First-principles data

Q: What does HSE06-D3(BJ)//r2SCAN+rVV10 give for the reaction Ge-H* + Ti(OiPr)4 → Ge-Ti(OiPr)3* + iPrOH (ligand exchange on a hydrogen-ended surface) on Ge(100)-(2×1)-H with singly H-terminated dimer atoms (1.28 nm² slab cell) (remark: not checked against measurements; crowded by its periodic images; the saddle may be that of another motion)?
A: The activation energy from the adsorbed state is 0.78 eV, the ΔE$_{TS}$ with reactants at infinite separation as reference is -0.22 eV and the backward barrier from the adsorbed products is 0.40 eV.

Task: estimate the RPBE//r2SCAN+rVV10 result for the etch step (*N)2Si(OH)2 + H2O(g) + H2O(g) → (*N)Si(OH)3 + *NH + H2O(g) (H2O breaking the Si-N back bond, with a second H2O as the proton's relay; once the site has reacted with 1 H2O) on NH$_{2}$/NH-terminated β-Si$_{3}$N$_{4}$(10$\bar{1}$0) (4.5 NH$_{2}$/nm², 4.5 NH/nm²) (periodic slab with a lateral area of 1.32 nm²) (remark: r2SCAN+rVV10 missed its lab check on barriers).
Answer: activation energy from the adsorbed state 2.75 eV, saddle-point energy relative to the separated-reactant asymptote 2.15 eV and backward barrier from the surface-bound products 1.91 eV

Task: estimate the rev-vdW-DF2//r2SCAN+rVV10 result for the etch step (*O)SiF(CH3)2 + HF(g) + H2O(g) → *OH + H2O(g) + SiF2(CH3)2(g) (HF breaking the last Si-O back bond, with H2O as the proton's relay) on (101)-oriented α-cristobalite SiO$_{2}$ with 4.9 single surface silanol groups per square nanometer (periodic slab with a lateral area of 1.63 nm²) (remark: r2SCAN+rVV10 missed its lab check on barriers).
Answer: activation energy from the adsorbed state 0.86 eV, saddle-point energy relative to the separated-reactant asymptote -0.45 eV, backward barrier from the surface-bound products 0.74 eV and overall activation energy (maximum energy rise from any state to any later state, desorption included) 1.26 eV

Q: What does HSE06-D3(BJ)//r2SCAN+rVV10 with a CCSD(T) cluster correction give for the reaction Si(SiH3)4(g) + H* → Si(SiH3)3* + SiH4(g) (exchange with a surface group; the two bonds swap partners) at a surface Si atom on H-covered Si(001)-2×1 (2.36 nm² cell) (remark: not checked against measurements)?
A: The activation energy from the adsorbed state is 2.90 eV, the saddle-point energy relative to the reactant asymptote is 2.19 eV, the backward activation energy from the adsorbed product complex is 3.03 eV and the overall activation energy (maximum energy increase from any state to any later state, including desorption) is 2.90 eV.